formula & symmetry & case & theory & remark & hole effective mass mh* harmonically averaged over directions [mₑ] \\
\hline
tetragonal Rb2SBr4 & I4/mmm & strained +3% in shear between [100] and [001] & GGA-PBEsol & doubtful: two programs disagree under PBEsol & 5.038 \\
C12H8O4S4 & C2221 & +2.4% biaxial strain in the (001) plane & r²SCAN+D3(BJ)-ATM & doubtful & 9.164 \\